{"compound": "Sc2GaAlO6", "space_group": "Cm", "system": "+3.6% equibiaxial strain in (100)", "method": "PBEsol", "average electron effective mass [m0]": 0.44}
{"compound": "MgSnO2", "space_group": "P4mm", "method": "LDA", "heat of formation [eV per atom]": -2.0}
{"compound": "SnGeS4", "system": "2D sheet", "method": "PBEsol", "conduction band minimum below the vacuum level [eV]": 5.5}
{"compound": "Mg3ZnS2Se2", "space_group": "I4/mmm", "system": "+2.25% uniaxial strain along [100]", "method": "HSE06@PBE", "computed E_gap [eV]": 1.1}
{"compound": "NiO", "space_group": "Fm-3m", "method": "PBEsol", "remark": "not the ground state", "electronic density of states near the Fermi level (within about 0.2 eV) [states/eV per atom]": 0.740, "mean Fermi speed [10⁵ m/s]": 3.061, "spin polarization near the Fermi level [%]": -7.22, "maximum spin magnetic moment on a single atom [μB]": 1.322, "measured": "ordered moment 2 μB (rock salt, for Ni)"}
{"compound": "BaCo2HfO6", "space_group": "R-3c", "method": "PBE+U", "net magnetization [μB per atom]": 0.0}
{"compound": "PtPb2", "space_group": "P-3m1", "method": "PBE+D3(BJ)", "Debye temperature (elastic) [K]": 116.4}
{"compound": "AlGaF6", "space_group": "R-3", "system": "+1.5% equibiaxial strain in (0001)", "method": "revTPSS", "computed E_gap [eV]": 5.9}
{"compound": "TaWS2Se2", "space_group": "P3m1", "system": "pressurized to 1.5 GPa", "method": "vdW-DF-C09", "electronic density of states near the Fermi level (within about 0.2 eV) [states/eV per atom]": 0.432}
{"compound": "Sr2RuSnO6", "space_group": "I4/m", "method": "r2SCAN", "remark": "not the ground state; doubtful: it includes the strain energy of another functional's geometry", "heat of formation [eV per atom]": -2.3}
{"compound": "MgGeN2", "space_group": "P3m1", "method": "PBEsol+D3(BJ)", "elastic modulus C44 [GPa]": 50.38}
{"compound": "La2PbSnO6", "space_group": "R-3", "method": "PBEsol", "unit cell dimension a [Å]": 6.153, "c-axis lattice parameter [Å]": 14.53, "ρ_calc [g cm⁻³]": 7.316, "average nearest-neighbor distance ⟨dNN⟩ [Å]": 2.180, "minimum first-shell distance around Sn [Å]": 2.086, "maximum first-shell bond length around tin [Å]": 2.086}
{"compound": "Ga3AlP3As", "space_group": "Cm", "method": "PBEsol+D3(BJ)", "hole eff. mass (directional harmonic avg.) [m0]": 0.221}
{"compound": "wurtzite AlSb", "space_group": "P63mc", "method": "LDA", "computed E_gap [eV]": 1.0, "measured": "AlSb (zincblende, F-43m): band gap 1.58 eV (300 K)"}
{"compound": "Mo6SbS8", "space_group": "R-3", "method": "r2SCAN", "remark": "doubtful: it includes the strain energy of another functional's geometry", "heat of formation [eV per atom]": -0.7}
{"compound": "PbSi2C3", "space_group": "P3m1", "method": "HSE06", "computed E_gap [eV]": 1.3}